Calculated properties

crystal & case & functional & remark & result \\
\hline
aqueous Si-Si hydrolysis in SiGe modeled as the Si(OH)3-Si(SiH3)(GeH3)2 cluster & associative reaction in pure water with 3 more waters included explicitly & ωB97M-V/C-PCM//B3LYP-D4 & this method missed its lab check; the change with temperature is unreliable & log10(k_Eyring/s⁻¹) per bond at 80 °C in pure water -1.5; log10(k_Eyring/s⁻¹) per bond at 160 °C in pure water -0.6 \\
the aqueous cleavage of the Si-N bond of Si(CH3)(OH)2-NHSiH3 (a cluster model of SiCN) by HF2⁻ with NH4⁺ & 3 further explicit waters, etchant at 1 mol/L, its parts already together, associative path & LC-ωPBE-D3(BJ)/SMD//B3LYP-D4 & this method missed its lab check; the change with temperature is unreliable; ωB97M-V's Si-N barriers are far below those from measured etch rates & log10 of the reaction rate per bond in 1/s from the Eyring equation at 80 °C with the preassociated etchant complex at 1 M 2.2 \\
wet-chemical oxidation of the Ge-Ge bond in the germanium model cluster GeH2(OH)-GeH3 by aqueous peracetic acid containing HF & 3 more explicit waters, c(etchant) = 1 mol/L, etchant preassembled, oxidation in multiple steps & PBE0-D3(BJ)/SMD//B3LYP-D4 & this method missed its lab check; the change with temperature is unreliable; ωB97M-V's barriers for Ge and SiGe are far above those from measured etch rates & log10 of the reaction rate per bond in 1/s from the Eyring equation at 80 °C with the preassociated etchant complex at 1 M -2.7 \\
wet-etch step in which aqueous OH⁻ breaks the Si-Ge bond of the SiGe cluster model Si(GeH3)(OH)F-GeH3 & 3 additional explicit H₂O, etchant at 1 mol L⁻¹, associative reaction path & r²SCAN-D4/SMD//B3LYP-D4 & this method missed its lab check; the change with temperature is unreliable; ωB97M-V's barriers for Ge and SiGe are far above those from measured etch rates & log₁₀(k_TST/s⁻¹) per bond (80 °C, [etchant] = 1 M) 6.8 \\
wet-etch step in which aqueous HF2⁻ breaks the Sc-O bond of the Sc2O3 cluster model ScCl2(H2O)-OSc(OH)2(H2O) & 3 additional explicit H₂O, etchant at 1 mol L⁻¹, path starting with binding of the new group at the metal center & LC-ωPBE-D3(BJ)/SMD//B3LYP-D4 & this method missed its lab check; the change with temperature is unreliable; the metal has fewer neighbors than in many solids, so may react far more easily than its film; the metal may hold too few waters; ωB97M-V's barriers on metals are below measured ones; forms with a further bridge, which can be much lower, were left out & log₁₀(k_TST/s⁻¹) per bond (80 °C, [etchant] = 1 M) 5.3 \\
aqueous cleavage of the Si-O bond of Si(OH)2-O in the ring Si(OH)2O(SiH2O)3 (a cluster model of SiO2) by HF with H3PO4 & associative mechanism, 3 additional explicit waters, preformed etchant complex at 1 mol/L & PBE0-D3(BJ)/SMD//B3LYP-D4 & this method missed its lab check; the change with temperature is unreliable & log10 of the reaction rate per bond in 1/s from the Eyring equation at 80 °C with the preassociated etchant complex at 1 M 2.1; log10 of the reaction rate per bond in 1/s from the Eyring equation at 160 °C with the preassociated etchant complex at 1 M 2.0 \\
the aqueous cleavage of the Al-O bond of AlCl2(H2O)-OAl(OH)2(H2O) (a cluster model of Al2O3) by HF & 3 further explicit waters, etchant at 1 mol/L, a path on which the metal first binds the new group & r²SCAN-D4/SMD//B3LYP-D4 & this method missed its lab check; the change with temperature is unreliable; the metal has fewer neighbors than in many solids, so may react far more easily than its film; the metal may hold too few waters; ωB97M-V's barriers on metals are below measured ones; forms with a further bridge, which can be much lower, were left out & log₁₀(k_TST/s⁻¹) per bond (80 °C, [etchant] = 1 M) 6.9 \\
B-O cleavage by aqueous OH⁻ etchant in a B(OH)2-OSi(OH)3 cluster model of BSG (borosilicate glass) & 2 additional explicit H₂O, etchant at 1 mol L⁻¹, associative reaction path & r²SCAN-D4/SMD//B3LYP-D4 & this method missed its lab check; the change with temperature is unreliable & log₁₀(k_TST/s⁻¹) per bond (80 °C, [etchant] = 1 M) 5.4 \\
Si–N scission by HF2⁻(aq) at Si(NH2)2-NH in cyclo-Si(NH2)2NH(SiH2NH)3 (Si3N4 cluster model) & 3 additional explicit H₂O, etchant at 1 mol L⁻¹, associative reaction path & r²SCAN-D4/SMD//B3LYP-D4 & this method missed its lab check; the change with temperature is unreliable; probably overstates the barrier, as another protonated group would leave first; ωB97M-V's Si-N barriers are far below those from measured etch rates & log₁₀(k_TST/s⁻¹) per bond (80 °C, [etchant] = 1 M) 4.9 \\
aqueous cleavage of the Si-O bond of Si(CH2Cl)(CH3)2-OSiH3 (a cluster model of a silylated oxide or low-k film) by H3PO4 & 3 extra explicit H2O, [etchant] = 1 M, direct route, no adduct & PBE0-D3(BJ)/SMD//B3LYP-D4 & this method missed its lab check; the change with temperature is unreliable & log₁₀(k_TST/s⁻¹) per bond (80 °C, [etchant] = 1 M) -4.1; log₁₀(k_TST/s⁻¹) per bond (160 °C, [etchant] = 1 M) -2.9 \\
aqueous-phase HF attack cleaving the Hf–N linkage of the Hf(OH)3-NH2 cluster representing an oxidized hafnium nitride surface & 3 additional explicit H₂O, etchant at 1 mol L⁻¹, path starting with binding of the new group at the metal center & r²SCAN-D4/SMD//B3LYP-D4 & this method missed its lab check; the change with temperature is unreliable; the metal has fewer neighbors than in many solids, so may react far more easily than its film; the metal may hold too few waters; ωB97M-V's barriers on metals are below measured ones & log₁₀(k_TST/s⁻¹) per bond (80 °C, [etchant] = 1 M) 5.2 \\
Ti(OH)3–OTi(OH)3 + H2O (aqueous Ti–O cleavage, TiO2 cluster model) & hydrolysis route, +1 explicit H2O, neat water & PBE0-D3(BJ)/SMD//B3LYP-D4 & this method missed its lab check; the change with temperature is unreliable; the metal has fewer neighbors than in many solids, so may react far more easily than its film; the metal may hold too few waters; ωB97M-V's barriers on metals are below measured ones; forms with a further bridge, which can be much lower, were left out & log10(k_Eyring/s⁻¹) per bond at 80 °C in pure water 4.2; log10(k_Eyring/s⁻¹) per bond at 160 °C in pure water 4.3 \\
the aqueous cleavage of the Si-O bond of Si(OH)3-OZr(OH)3 (a cluster model of a silicate of Zr) by water (helped by H3PO4) & 3 further explicit waters, etchant at 1 mol/L, associative path & LC-ωPBE-D3(BJ)/SMD//B3LYP-D4 & this method missed its lab check; the change with temperature is unreliable; the metal has fewer neighbors than in many solids, so may react far more easily than its film; the metal may hold too few waters; forms with a further bridge, which can be much lower, were left out & log₁₀(k_TST/s⁻¹) per bond (80 °C, [etchant] = 1 M) 0.7; log₁₀(k_TST/s⁻¹) per bond (160 °C, [etchant] = 1 M) 2.8 \\
Si-N bond breaking by aqueous NH4⁺/HF2⁻ etchant in the Si nitride model cluster Si(OH)F2-NHSiH3 & associative mechanism, 3 additional explicit waters, preformed etchant complex at 1 mol/L & PBE0-D3(BJ)/SMD//B3LYP-D4 & this method missed its lab check; the change with temperature is unreliable; ωB97M-V's Si-N barriers are far below those from measured etch rates & log10 of the reaction rate per bond in 1/s from the Eyring equation at 80 °C with the preassociated etchant complex at 1 M 6.3 \\
the aqueous cleavage of the Si-Ge bond of SiH2(OH)-GeH3 (a cluster model of SiGe) by HF with H3O⁺ & 3 further explicit waters, etchant at 1 mol/L, its parts already together, associative path & ωB97M-V/C-PCM//B3LYP-D4 & this method missed its lab check; the change with temperature is unreliable; ωB97M-V's barriers for Ge and SiGe are far above those from measured etch rates & log10 of the reaction rate per bond in 1/s from the Eyring equation at 80 °C with the preassociated etchant complex at 1 M -3.8 \\
Si–N bond scission in aqueous SiF3-NHBH2, a molecular model of SiBN, by H2O with the aid of H3PO4 & 3 additional explicit H₂O, etchant at 1 mol L⁻¹, associative reaction path & r²SCAN-D4/SMD//B3LYP-D4 & this method missed its lab check; the change with temperature is unreliable; ωB97M-V's Si-N barriers are far below those from measured etch rates & log₁₀(k_TST/s⁻¹) per bond (80 °C, [etchant] = 1 M) 3.4; log₁₀(k_TST/s⁻¹) per bond (160 °C, [etchant] = 1 M) 3.1 \\
aq. HO2⁻ oxidation of SiF3-SiH(SiH3)2 (Si-Si bond, Si cluster model) & 3 additional explicit water molecules, 1 M etchant, stepwise oxidation & LC-ωPBE-D3(BJ)/SMD//B3LYP-D4 & this method missed its lab check; the change with temperature is unreliable; another path, with a much lower barrier, may be taken instead & log₁₀(k_TST/s⁻¹) per bond (80 °C, [etchant] = 1 M) 3.4 \\
the aqueous oxidation of the Ge-Si bond of Ge(OH)3-SiH3 (a cluster model of SiGe) by peracetic acid & 3 further explicit waters, etchant at 1 mol/L, multistep oxidation & LC-ωPBE-D3(BJ)/SMD//B3LYP-D4 & this method missed its lab check; the change with temperature is unreliable; ωB97M-V's barriers for Ge and SiGe are far above those from measured etch rates & log₁₀(k_TST/s⁻¹) per bond (80 °C, [etchant] = 1 M) -0.1 \\
the aqueous cleavage of the Ge-O bond of GeH(SiH3)2-OH (a cluster model of SiGe) by H3PO4 & 3 further explicit waters, etchant at 1 mol/L, associative path & ωB97M-V/C-PCM//B3LYP-D4 & this method missed its lab check; the change with temperature is unreliable & log₁₀(k_TST/s⁻¹) per bond (80 °C, [etchant] = 1 M) 4.6; log₁₀(k_TST/s⁻¹) per bond (160 °C, [etchant] = 1 M) 4.4 \\
the aqueous cleavage of the Si-N bond of SiF3-N(SiH3)2 (a cluster model of silicon nitride) by HF & 4 further explicit waters, etchant at 1 mol/L, associative path & PBE0-D3(BJ)/SMD//B3LYP-D4 & this method missed its lab check; the change with temperature is unreliable; rough, as its top isn't a saddle; ωB97M-V's Si-N barriers are far below those from measured etch rates & log₁₀(k_TST/s⁻¹) per bond (80 °C, [etchant] = 1 M) 5.9 \\
reaction in water in which H2O2, acting with the H3O⁺ cation, oxidizes the Ga–P bond of Ga(OH)2(H2O)-PH2 (a molecular model of GaP) & 3 more explicit waters, c(etchant) = 1 mol/L, etchant preassembled, oxidation in multiple steps & ωB97M-V/C-PCM//B3LYP-D4 & this method missed its lab check; the change with temperature is unreliable; probably too high, as this functional overestimates saddles with a long O-O bond; the metal has fewer neighbors than in many solids, so may react far more easily than its film; the metal may hold too few waters; ωB97M-V's barriers on metals are below measured ones & log10 of the reaction rate per bond in 1/s from the Eyring equation at 80 °C with the preassociated etchant complex at 1 M -1.7 \\
oxidation of Si(SiH3)(SnH3)(OH)-SiH3 (a cluster analogue of SiGeSn) at its Si-Si linkage by H2O2 in aqueous media & 3 additional explicit water molecules, 1 M etchant, stepwise oxidation & ωB97M-V/C-PCM//B3LYP-D4 & this method missed its lab check; the change with temperature is unreliable & log₁₀(k_TST/s⁻¹) per bond (80 °C, [etchant] = 1 M) -5.8 \\
reaction of the F⁻ anion with Ga(OH)2(H2O)–OGa(OH)2(H2O) (model compound for Ga2O3) that cleaves the Ga–O linkage in water & 3 additional explicit H₂O, etchant at 1 mol L⁻¹, path starting with binding of the new group at the metal center & r²SCAN-D4/SMD//B3LYP-D4 & this method missed its lab check; the change with temperature is unreliable; the metal has fewer neighbors than in many solids, so may react far more easily than its film; the metal may hold too few waters; ωB97M-V's barriers on metals are below measured ones; forms with a further bridge, which can be much lower, were left out & log₁₀(k_TST/s⁻¹) per bond (80 °C, [etchant] = 1 M) 9.4 \\
wet chemical oxidation of the Ge-Si bond in SiGe (cluster model GeH(SiH3)(OH)-SiH3) by ClO⁻ in water & 3 additional explicit water molecules, 1 M etchant, stepwise oxidation & ωB97M-V/C-PCM//B3LYP-D4 & this method missed its lab check; the change with temperature is unreliable; only the oxidant's O transfer was searched, and its Cl transfer may be much faster; ωB97M-V's barriers for Ge and SiGe are far above those from measured etch rates & log₁₀(k_TST/s⁻¹) per bond (80 °C, [etchant] = 1 M) 5.7 \\